According to LDA, Cs3KPb2O6 in #6 (remark: doubtful: it includes the strain energy of another functional's geometry) has an alloy formation enthalpy from the Cmcm parent compounds Cs2PbO3 and K2PbO3 of 5.262 meV per atom.
At the PBE+D3 level, CsK3Pb2O6 in #6 (remark: doubtful: it includes the strain energy of another functional's geometry) shows an alloy formation enthalpy from the Cmcm parent compounds Cs2PbO3 and K2PbO3 of -0.937 meV per atom.